Task: estimate the binary-encounter-Bethe (BEB) theory on Hartree-Fock orbitals with an ωB97M-V threshold result for gaseous SiF2(NH2)2 (name: diaminodifluorosilane) (remark: not checked against measurements).
Answer: σ_ion (total, electron impact, 100 eV) 8.96 Å², σ_ion (total, electron impact, 200 eV) 7.72 Å², σ_ion (total, electron impact, 500 eV) 4.84 Å² and σ_ion (total, electron impact, 1000 eV) 3.01 Å²

Task: estimate the ωB97M-V//ωB97X-D3(BJ) result for gaseous BaF2 (name: barium difluoride).
Answer: cation energy change on optimisation from the neutral molecule's geometry -0.99 eV and change in anion energy upon geometry optimization from the neutral structure -0.06 eV

Task: estimate the RPBE on rescaled r²SCAN geometries result for an excess oxygen atom in a-Ta4N5 (in one cell, at the highest saddle of the easiest endless path, with nearby atoms Ta 1.99, Ta 2.04, Ta 2.18, Ta 2.34 Å away, without zero-point energy) (remark: not checked against measurements; a most stable site has a host atom moved to another place, and a lower one may have been missed; a lower path may have been missed; for H in metallic glasses such barriers are mostly above the measured ones; a learned potential made the glass).
Answer: activation energy for diffusion 3.33 eV

Task: estimate the transition-state theory on r²SCAN+rVV10 result for the reaction [C2H3O2]* + Mo(PhEt)2 → [C2H3O2]Mo(PhEt)* + PhEt (Mo(PhEt)2 = bis(ethylbenzene)molybdenum) at a full inhibitor layer of acetic acid (bound by AcOH + OH* → C2H3O2* + H2O; 5.4 per nm²) on amorphous Al2O3 with 7.2 OH per nm² (1.11 nm² cell, gas at 10 Pa) (remark: not checked against measurements; an unconfirmed saddle; one patch of a glass that a learned potential made; the reference layer relaxed to a lower form; the slab has a lower form; with estimated vibrations).
Answer: E_a(from adsorbed state, 250 °C) in the Arrhenius rate law 1.41 eV, log10 of the pre-exponential factor for the reaction from the adsorbed state in s⁻¹ at 250 °C 13.0, log10[k(250 °C)/s⁻¹] for the adsorbed precursor state reacting -0.5 and log10 of the probability of reaction per gas-surface collision at 250 °C -12.5

Task: estimate the LAK on r²SCAN geometries result for an O atom (neighbours Zn at 2.05 Å (which has 5 O), In at 2.12 Å (5 O), In at 2.18 Å (5 O), In at 2.27 Å (5 O); 2.72 Å from the defect) at an O vacancy holding one H (charge +1; as H on metal; the missing O was bonded to 3 In and 1 Zn; nearest metals In at 2.1 Å, In at 2.3 Å, In at 2.4 Å, Zn at 2.4 Å and Zn at 3.0 Å) in amorphous-phase InGaZnO4 (remark: such values missed their lab check; a learned potential made the glass).
Answer: ¹⁷O C_Q 1.39 MHz and asymmetry parameter η of the electric field gradient tensor 0.77

Task: estimate the CCSD(T)//ωB97X-D3(BJ) result for the gas-phase dissociative electron attachment e⁻ + ZnMe(nPr) → ZnMe + nPr⁻ (remark: not checked against measurements).
Answer: E_th (thermochemical, 0 K) 3.09 eV

Q: What does rev-vdW-DF2 give for an ordered monolayer of the carboxylic acid C11H5F17O2 (R-COOH → RCOO* + H*, R = 1H,1H,2H,2H-perfluorodecyl, H* on a surface anion) on bare (-111) surface of the monoclinic polymorph of ZrO2 (remark: this kind of calculation missed its lab check)?
A: The energetically most favourable coverage on a per-molecule basis, of 2.25 and 3.38 is 2.25 molecules/nm².

Q: What does r²SCAN-D4//ωB97X-D3(BJ) give for the Cl-loss channel forming LaCl(SH)⁻ in DEA to gaseous LaCl2(SH) (remark: not checked against measurements)?
A: The E_th (thermochemical, 0 K) is 4.11 eV.

Task: estimate the RPBE result for C54 TiSi2 (a shortest, b intermediate, c longest) (remark: not checked against measurements).
Answer: squared Drude plasma frequency (ħω_p)² along a 26.9 eV², squared Drude plasma frequency (ħω_p)² along b 26.5 eV² and square of the intraband plasma energy along the c axis 23.1 eV²

Q: What does scalar-relativistic CCSD(T) give for an isolated pair of neutral Rb and Cs atoms (lowest electronic state found, relative to the separate atoms) (remark: not checked against measurements)?
A: The E_int at R = 0.4 Å is 5491.1 eV, the E_int at R = 0.45 Å is 3915.3 eV, the E_int at R = 0.5 Å is 2902.5 eV, the E_int at R = 0.6 Å is 1699.6 eV, the E_int at R = 0.7 Å is 1018.2 eV and the E_int at R = 0.8 Å is 624.0 eV.

Q: What does r²SCAN+rVV10 give for the reaction O-H* + Si3H8 → O-SiH(SiH3)2* + H2 on methylated amorphous SiO2 (a model of SiOCH), with 2.8 Si-CH3 and 1.4 OH per nm² (1.45 nm² cell) (remark: this method missed its lab check on barriers; one patch of a glass that a learned potential made; the slab may have a lower form)?
A: The E_a from the adsorbed state is 1.59 eV and the apparent activation energy relative to the separated reactants is 1.11 eV.

Task: estimate the r²SCAN+rVV10 result for a shorted capacitor of wurtzite GaN (0001) between O-ended RuO2(101) electrodes (8 cation planes thick, rutile RuO2 strained to fit the film, single domain, planes counted from the interface that the polarization points away from) (remark: not checked against measurements; the electrode is strained by up to 5.2%; an electrode reconstructed; an interface reacted).
Answer: polar cation–anion offset (out of plane, cation plane no. 7) 0.63 angstrom and polar cation–anion offset (out of plane, cation plane no. 8) 0.62 angstrom